Compound  Symmetry  Functional  Result
WS8Cl6  No. 2  DFT-HSE06  calculated band gap 1.15 eV
Ni2RhS4  No. 74  DFT-r2SCAN  formation energy -0.54 eV per atom
La6RuRh2Pd  R3  DFT-r2SCAN  electrons per atom (filled shells, Rh 4d) 8.4; band centre from the Fermi level (filled shells, Rh 4d) -2.60 eV; electrons per atom (filled shells, Pd 4d) 9.2; band centre from the Fermi level (filled shells, Pd 4d) -3.63 eV
BiCu2GaSe4  No. 121  r2SCAN+rVV10  volume 24.2 Å³ per atom
D023 ZrAl3  I4/mmm  DFT-r2SCAN  unscreened plasma energy of free electrons 4.44 eV; least unscreened plasma energy over polarisations 3.52 eV; lowest plasmon 16.47 eV; sunlight absorbed by an opaque piece 44 %; daylight through a 10 nm film 16 %; width of hyperbolic range 0.00 eV
FrZnBr3  No. 12  DFT-HSE06  calculated band gap 4.84 eV
MgBeSn2As4  No. 82  r2SCAN+rVV10  mean Bader charge (Mg) 1.59 e; mean Bader charge (Be) 1.57 e; mean Bader charge (Sn) 0.82 e; mean Bader charge (As) -1.20 e
Nb4AuC2As  No. 187  DFT-r2SCAN  interband ε2 (0.5 eV) 49; interband ε2 (0.75 eV) 55; interband ε2 (1 eV) 52; interband ε2 (1.25 eV) 44; interband ε2 (1.5 eV) 33; interband ε2 (2 eV) 18